First-principles data

When anti-Ruddlesden–Popper Ca4Bi2O is calculated with DFT-PBEsol, the mean atomic volume is 25.8 Å^3/atom.
When stannite-type Cu2HgGeS4 is calculated with DFT-PBEsol (remark: without LO-TO splitting), the ω_max(Γ) is 367 1/cm.
When Li2TiN2 in No. 164 (+1.2% strain applied along the [1-100] axis) is calculated with DFT-HSE06, the theoretical bandgap energy is 1.88 eV.
We ran SOGGA on TiNbGe in No. 189 and found that its formation energy from the elements is -0.66 eV per atom.
When tantalum diselenide in No. 166 (applied [1-100]–[11-20] shear of +1.12%) is calculated with r2SCAN+D3(BJ), the lowest zone-center optical phonon frequency (negative if imaginary) is 151.3 1/cm.
We ran DFT (LDA) on TaFePtPd in No. 119 and found that its mean atomic volume is 14.0 Å^3/atom.
We ran r2SCAN+SOC on Fe4Pt5 in I4/mmm and found that its net magnetic moment μ is 1.64 μB/atom.
We ran WC on CaCo2Si2N in I4/mmm and found that its near-Fermi-level density of states (DOS, window half-width ≈ 0.2 eV) is 0.604 states/eV per atom.
We ran vdW-DF-cx on In3SeS in No. 10 (remark: doubtful: it includes the strain energy of another functional's geometry) and found that its E_mix (ref. In3Se2 and In3S2, both R-3m) is 4.983 meV atom⁻¹.
When KAcSnPbSe4 in I-4m2 is calculated with optB86b-vdW, the formation energy from the elements is -1.16 eV per atom.
When ordered Mg0.5Cd0.5Te in No. 122 is calculated with PET-OMAD-S (machine-learned potential), the bulk elastic modulus is 38 GPa.
We ran vdW-DF3-opt2 on Ba3GaO4F in No. 140 and found that its hole effective mass mh* harmonically averaged over directions is 2.711 mₑ.